Task: estimate the r2SCAN result for ThCuLiI$_6$ [P3, trigonal].
Answer: effective mass of electrons 2.24 mₑ

Task: estimate the r2SCAN+rVV10 result for BaSeS [Cc, monoclinic].
Answer: volume per atom 31.1 Å3/atom

Task: estimate the r2SCAN result for Nb$_2$NaCS$_2$ [P-3m1, trigonal].
Answer: crystallographic density D$_x$ 5.05 g/cm^3, energy relative to the most stable decomposition products 19 meV/atom, cohesive energy per atom 5.73 eV per atom and total DOS at the Fermi energy 0.22 per eV per atom

Task: estimate the r2SCAN result for TlBiI$_4$O$_{12}$ [Cc, monoclinic].
Answer: ε$_∞$ 4.53